When a (010)-oriented As1 P1 Sn1 Zn1 surface in Cc, no. 9 (8.1 Å film) is calculated with LDA, the calculated Eg is 0.6 eV.